Calculations on Cl on the O site paired with Ge on the Al site (Cl<sub>O</sub>–Ge<sub>Al</sub>) in corundum (aluminum(III) oxide) (charge +1, spin 1/2, about C1 symmetry, nucleus: O with 3 Al at 1.85 to 2.01 Å and 1 Ge at 2.18 Å, 2.18 Å from the atom with the most spin) with r2SCAN on HSE06 geometries (remark: this charge is never the stable one; the sign means little, as η is near 1) yield a ¹⁷O quadrupolar coupling constant C<sub>Q</sub> of -1.82 MHz.
Calculations on La on Hf's site next to Y on Hf's site in monoclinic HfO2 [P21/c] (charge -1, spin 1/2, about C1 symmetry, nucleus: O with 1 Hf at 2.06 Å, 1 O at 2.13 Å, 1 Y at 2.17 Å and 1 La at 2.30 Å, with the most spin) with r2SCAN on HSE06 geometries (remark: this charge is never the stable one) yield a ¹⁷O quadrupolar coupling constant C<sub>Q</sub> of -8.68 MHz and a N↑ − N↓ in the atom's Voronoi cell of 0.504 electrons.
Calculations on Cu on the Hf site (Cu<sub>Hf</sub>) in zircon-type hafnium(IV) silicate (charge 0, spin 3/2, about Cs symmetry, nucleus: O with 1 Si at 1.64 Å, 1 Cu at 2.02 Å and 1 Hf at 2.27 Å, 2.02 Å from the atom with the most spin) with r2SCAN on HSE06 geometries (remark: a lower, rearranged state exists; the ground state is unsure) yield a ¹⁷O quadrupolar coupling constant C<sub>Q</sub> of 5.08 MHz and a N↑ − N↓ in the atom's Voronoi cell of 0.135 electrons.
With r2SCAN on HSE06 geometries, we obtain for F on O's site next to Ti on Hf's site in HfZrO4 [Pc] (polar orthorhombic phase, Hf and Zr in alternate (001) planes, charge 0, spin 1/2, on the O site with 2 Hf and 1 Zr at a mean 2.11 Å, about C1 symmetry, nucleus: O with 1 Hf at 2.02 Å, 1 Zr at 2.11 Å and 1 Ti at 2.12 Å, 2.12 Å from the atom with the most spin) a ¹⁷O quadrupolar coupling constant C<sub>Q</sub> of 1.62 MHz and a N↑ − N↓ in the atom's Voronoi cell of 0.017 electrons.
With r2SCAN on HSE06 geometries, we obtain for B on Si's site next to S on O's site in α-quartz SiO2 [P3221] (charge +2, spin 1/2, about C1 symmetry, nucleus: O with 1 S at 1.58 Å and 1 Si at 1.74 Å, 1.58 Å from the atom with the most spin) a ¹⁷O quadrupolar coupling constant C<sub>Q</sub> of -9.60 MHz and a N↑ − N↓ in the atom's Voronoi cell of 0.187 electrons.